PBEsol ΔSCF on r2SCAN+rVV10 geometries run on pristine monoclinic HfO2(001), O atom (in C5HF6O2; bonded to C, and to Hf of the surface) of reacted hexafluoroacetylacetone (enol) (split into C5HF6O2 (on Hf and O) and H (on O)), adsorbed at an areal density of 0.95/nm² (remark: its lab check passed, but had no case like this; the surface is metastable, as it has a lower form; other products may be lower) finished: O 1s BE (vs. E_vac of the adsorbate-free surface, one-point calibration to experiment) = 537.09 eV, XPS chemical shift of O 1s from the substrate component = 0.91 eV
r2SCAN ΔSCF on r2SCAN+rVV10 geometries run on α-cristobalite SiO2(101) surface with 4.9 single silanol groups per nm², surface O atom (bonded to Si, and to Co of the adsorbate; 0.4 Å below the adsorbate-free surface's top heavy atom) beside the adsorbed product of the step O-H* + Co(iPr-amd)2 → O-Co(iPr-amd)* + HiPr-amd (iPr-amd = N,N'-diisopropylacetamidinato), adsorbed at an areal density of 0.61/nm² (remark: its lab check passed, but had no case like this; the product may have lower forms) finished: O 1s BE (vs. E_vac of the adsorbate-free surface, one-point calibration to experiment) = 535.62 eV, XPS chemical shift of O 1s from the substrate component = -2.35 eV, initial-state component of the O 1s binding energy shift with respect to the substrate line = -1.60 eV, ΔBE_final(O 1s) vs. substrate peak = -0.75 eV